- AgTlSe2 (#119): MACE-MPA-0 (machine-learned potential) formation energy 0.02 eV per atom
- MgZnV2F10 (#5): LAK (remark: doubtful: it includes the strain energy of another functional's geometry) formation energy -3.38 eV per atom
- Hf2ZrGeO8 (P2): DFT (PBE) formation energy -2.97 eV per atom
- BaSnHf2O6 (#25): MACE-MPA-0 (machine-learned potential) formation energy -3.10 eV per atom
- HAsTe3 (#148): DFT (PBEsol) formation energy 0.23 eV per atom
- SbAlPAs (P3m1): PET-MAD-S 1.6+D3(BJ) (machine-learned potential) formation energy -0.13 eV per atom
- Tm3Mn8In (#194): DFT (PBE) formation energy 0.04 eV per atom
- TaTi4N5 (P-6m2): DFT (PBE) (remark: doubtful: it includes the strain energy of another functional's geometry) formation energy -1.56 eV per atom
- PbSnS2 (#166): DFT (PBEsol) formation energy -0.50 eV per atom
- Ga2AlBN4 (Pm): DFT-LDA (remark: doubtful: it includes the strain energy of another functional's geometry) formation energy -1.06 eV per atom
- ZrAgZnC2 (#119): PET-OMAD-S (machine-learned potential) formation energy 0.52 eV per atom
- Zr2Y (R-3m): DFT (PBEsol) formation energy 0.10 eV per atom
- In2AlAs3 (#20): PET-OMAD-S+D3(BJ) (machine-learned potential) formation energy -0.20 eV per atom
- Hf4Sn2SiGeO16 (#115): DFT (PBE) (remark: doubtful: it includes the strain energy of another functional's geometry) formation energy -2.53 eV per atom
- CaFeCoBi2 (#119): PET-OMat-S (machine-learned potential) formation energy 0.07 eV per atom
- Cr3B2Ge (#194): DFT (PBE) formation energy -0.07 eV per atom
- GdRh3B (#221): DFT (PBEsol) formation energy -0.75 eV per atom
- Pb2CGe (#156): revTPSS (remark: doubtful: it includes the strain energy of another functional's geometry) formation energy 1.05 eV per atom
- NaLiBi2O6 (#65): DFT (PBE) formation energy -1.02 eV per atom
- HfTa3O8 (#65): SevenNet-l3i5 (machine-learned potential) formation energy -2.62 eV per atom
- AuGaTe2 (#160): PET-OMat-S (machine-learned potential) formation energy -0.19 eV per atom
- GaB3N2As2 (#25): SevenNet-0 (machine-learned potential) (remark: doubtful: it includes the strain energy of another functional's geometry) formation energy 0.12 eV per atom
- BaZrCo2Zn8 (#187), moments aligned ferromagnetically: DFT (PBE) formation energy -0.04 eV per atom
- Nd5Mn14B10 (Fmmm): DFT (PBE) formation energy -0.23 eV per atom
- InGaP2 (P3m1): PBEsol+D3 formation energy -0.26 eV per atom
- SnWSe4 (#10): DFT-LDA (remark: doubtful: it includes the strain energy of another functional's geometry) formation energy -0.27 eV per atom
- Sr3CaNb2O9 (#164): DFT (PBE) formation energy -2.91 eV per atom
- MnFe2Pd (#187): MACE-MPA-0 (machine-learned potential) formation energy 0.11 eV per atom
- CoCu2Al (P2/m): DFT (PBE) formation energy -0.14 eV per atom
- Cu2ZnCrO4 (#20): PBE+U formation energy -1.32 eV per atom
- BaCaW2S6 (P4/mmm): DFT-LDA (remark: doubtful: it includes the strain energy of another functional's geometry) formation energy -1.08 eV per atom
- Fe7Ru (#229): r2SCAN meta-GGA formation energy 0.02 eV per atom